With r2SCAN, we obtain for an O atom (bonded to 2 In and 2 Ga; 3.83 Å from the defect) at an O vacancy (charge 0; the missing O was bonded to 3 In and 1 Ga; nearest metals Ga at 1.8 Å, In at 2.0 Å, In at 2.0 Å, In at 2.8 Å and In at 3.6 Å) in indium gallium oxide (amorphous, 1 In per 2 Ga) (remark: such values missed their lab check; a learned potential made the glass) an electric quadrupole coupling constant C_Q of the O-17 nucleus of 3.77 MHz and a ηQ of 0.64.
With r2SCAN+rVV10//rev-vdW-DF2, we obtain for the reaction AlI3* → AlI2* + I* on Al-terminated θ-CuAl2(001) precovered with 15.7 Al per nm² (simulation cell of 1.46 nm² in the surface plane) (remark: the same calculation in rev-vdW-DF2 missed its lab check on clean surfaces' barriers; the clean surface's value is doubtful) a transition-state destabilization relative to the clean surface, both energies referenced to the gas (positive = less stable) of 0.00 eV.
With B3LYP-D4/C-PCM, we obtain for the first transition state in the aqueous oxidation of the Si-C bond of Si(OH)2F-CH2SiH3 (a cluster model of SiC or SiCO) by peracetic acid (3 further explicit waters, etchant at 1 mol/L, multistep oxidation; at this point: Si-O forms and H transfer) an interatomic distance r(Si-C) for the bond to the departing group of 1.859 Å, a magnitude of the imaginary wavenumber of 417 cm-1, an interatomic distance r(Si-O) for the developing bond of 2.133 Å and an angle between the forming bond and the leaving-group bond of 83 degrees.
Calculations on the aqueous cleavage of the Hf-O bond of Hf(OH)3-OY(OH)2(H2O) (a cluster model of doped or mixed HfO2) by acid hydrolysis with H3O⁺ (hydrolytic pathway, 1 M etchant, 3 added explicit waters) with ωB97M-V/SMD//B3LYP-D4 (remark: this method missed its lab check; the change with temperature is unreliable; the metal has fewer neighbors than in many solids, so may react far more easily than its film; the metal may hold too few waters; ωB97M-V's barriers on metals are below measured ones; forms with a further bridge, which can be much lower, were left out) yield an activation free energy at 80 °C (largest rise from the reactants or any earlier minimum) of 53.1 kJ/mol, a per-bond log10 TST rate (rate in s⁻¹) for 1 M etchant at T = 80 °C of 5.0, an activation free energy at 160 °C (largest rise from the reactants or any earlier minimum) of 53.3 kJ/mol and a per-bond log10 TST rate (rate in s⁻¹) for 1 M etchant at T = 160 °C of 6.5.
With RPBE//r2SCAN+rVV10, we obtain for the ligand transfer F* + Ga(CH3)3 → CH3* + GaF(CH3)2, which hands CH3 to a top Hf atom (originally bonded to 5 F and 1 O) on a-HfO₂ with 6.7 F/nm² (lateral cell area of 1.19 nm²) (remark: not checked against measurements; one patch of a glass that a learned potential made; the surface is metastable, as it has a lower form) a reactant adsorption energy before reaction (negative means binding) of 0.28 eV, a ΔE_rxn (separated reactants → separated products) of 0.98 eV, an energy change from the separated reactants to the products as adsorbed, desorption not included of 0.67 eV and a desorption energy of the product molecule of 0.31 eV.
With r2SCAN, we obtain for Cr on the Ga site (Cr_Ga) in gallium antimonide-I (lowest-energy configuration for each charge state) (remark: not checked against measurements) a lowest eigenvalue of the elastic dipole tensor in charge state -1, with the Fermi level at the VBM (positive for lattice expansion) of -2.3 eV, a P2 (principal elastic dipole components ordered P1 ≤ P2 ≤ P3, positive = expansive), q = -1, EF = E_VBM of 2.4 eV and a highest elastic dipole principal value for the defect with charge -1, Fermi level at the top of the valence band (expansion positive) of 2.4 eV.
Calculations on the gas-phase oxidative addition of HI to IrH(CO)₃ to form IrH₂I(CO)₃ with transition-state theory with Eckart tunneling on r2SCAN-D4//ωB97X-D3(BJ) (remark: the same calculation in ωB97M-V missed its lab check on rates; overstated, as the saddle lies below the reactants; may be far slower at low pressure) yield a log10 of the bimolecular rate constant in cm³/(molecule·s) at 100 °C (high-pressure limit) of -9.6, a log10 of the bimolecular rate constant in cm³/(molecule·s) at 200 °C (high-pressure limit) of -9.7, a log10 of the bimolecular rate constant in cm³/(molecule·s) at 300 °C (high-pressure limit) of -10.0 and a log10 of the bimolecular rate constant in cm³/(molecule·s) at 400 °C (high-pressure limit) of -10.4.
Calculations on H loss from adsorbed Si₃H₈ to give SiH₃SiHSiH₃* and H* on the Ni/Si termination of NiSi(111) after preadsorption of 2.6 PF₃/nm² (simulation cell of 1.16 nm² in the surface plane) with optB88-vdW//rev-vdW-DF2 (remark: the same calculation in rev-vdW-DF2 missed its lab check on clean surfaces' barriers; an adsorbed state may be short-lived) yield an activation energy from the adsorbed reactant of 0.39 eV.
Calculations on an adsorbed Zn monomer on TiN(111) precovered with one monolayer of F in the positions of the next N atoms with RPBE (remark: the same calculation in r2SCAN+rVV10 missed its lab check on barriers; a barrier under about 0.01 eV isn't resolved; an idealized termination) yield an adatom migration barrier for hopping in the most favorable direction of 0.008 eV.
With r2SCAN+rVV10, we obtain for the reaction O-H* + O-Nb(NtBu)(NEt2)2* → (O)2Nb(NtBu)(NEt2)* + HNEt2 (later ligand exchange; following O-H* + Nb(NtBu)(NEt2)3 → O-Nb(NtBu)(NEt2)2* + HNEt2; the grafted Nb is bonded to one O of the surface) on a-SiO₂ surface with an areal OH density of 4.1 × 10¹⁴ cm⁻² (periodic cell with a 1.45 nm² cross section) (remark: may be largely strain; one patch of a glass that a learned potential made) a slab HOMO energy vs. vacuum after reaction (any gas-phase product removed) of -5.95 eV, a position of the reacted slab's lowest empty electronic state relative to E_vac after release of any product gas of -1.78 eV and a Δμ⊥ per cell after the step vs. the surface before it (positive outward, any gas product removed) of -0.18 e Å.
Calculations on rutile GeO₂ (P42/mnm) doped with F on 2.08% of the O sites (1.5×10²¹ cm⁻³) (periodic array of neutral dopants, at the undoped r2SCAN lattice, site symmetry mm2) with r2SCAN (remark: not checked against measurements) yield a mean bond distance between the fluorine atom and its first neighbours of 2.030 Å, a shortest F nearest-neighbor distance of 2.021 Å, a longest first-neighbour distance around the fluorine atom of 2.047 Å, a F displacement from the substitutional site of 0.02 Å and a mean bond distance between the atom to be replaced and its first neighbours in the perfect host crystal of 1.888 Å.
Calculations on solid Ti(C15H39N4Si3)(Me) (C15H39N4Si3 has SMILES C[Si](C)(C)[N-]CCN(CC[N-][Si](C)(C)C)CC[N-][Si](C)(C)C) (molecular crystal, space group Pbca, 8 formula units per primitive cell, hypothetical packing copied from the Zr analogue) with rev-vdW-DF2 (remark: this method missed its lab check on differences between like compounds; this functional's sublimation energies depend on the pseudopotentials) yield an electronic sublimation energy (no vibrational corrections) of 122.1 kJ/mol, a sublimation enthalpy at 298 K from the static energy with a −2RT correction of 117.1 kJ/mol, a cohesive energy of the crystal relative to unrelaxed molecules of 127.7 kJ/mol and an energy change on relaxing an isolated molecule from its crystal geometry of -5.7 kJ/mol.